Within MACE-MPA-0 (machine-learned potential), the (100) surface of AgAl in P4/mmm (7.1 Å film) is found to have a surface energy of 0.79 J/m^2.
Within EAM (force field), CuPt₆Co₅ (010) in Cmmm (film thickness 17.1 Å) is found to have a surface energy of 2.59 J/m^2.
Within DFT-r2SCAN, CrMo₈W₂ (100) in C2/m (film thickness 22.9 Å) is found to have a surface energy of 3.71 J/m^2.
La₂Sr (110) in I4/mmm (film thickness 5.3 Å) was studied in DFT-HSE06 (remark: doubtful: it includes the strain energy of another functional's geometry), where its surface energy equals 0.57 J/m^2.
The (110) surface of Ag6ZnSn2 in Immm (11.4 Å film) was studied in TM (remark: doubtful: it includes the strain energy of another functional's geometry), where its surface energy equals 0.71 J/m^2.
GaIrTiMg (110) in F4̄3m (film thickness 6.6 Å) was studied in DFT (LDA) (remark: doubtful: it includes the strain energy of another functional's geometry), where its surface energy equals 2.04 J/m^2.
Within r2SCAN+rVV10, Sc₂Ge (101) in P4/nmm (film thickness 10.6 Å) is found to have a surface energy of 1.81 J/m^2.
Within DFT (LDA), the (110) surface of MgZrNi2 in Fm-3m (6.6 Å film) (remark: doubtful: it includes the strain energy of another functional's geometry) is found to have a surface energy of 1.73 J/m^2.
Cu₃TiHf (100) in P4/nmm (film thickness 7.9 Å) was studied in MACE-MPA-0 (machine-learned potential), where its surface energy equals 1.86 J/m^2.
hcp erbium (0001) (film thickness 8.6 Å) was studied in DFT-PBEsol, where its surface energy equals 0.90 J/m^2.
Within DFT (LDA), IrLiRb₂H₆ (112̄0) in P3̄m1 (film thickness 11.8 Å) (remark: doubtful: it includes the strain energy of another functional's geometry) is found to have a surface energy of 0.38 J/m^2.
Zr₃Ba₂O₈ (110) in C2/m (film thickness 17.2 Å) was studied in DFT-r2SCAN, where its surface energy equals 0.89 J/m^2.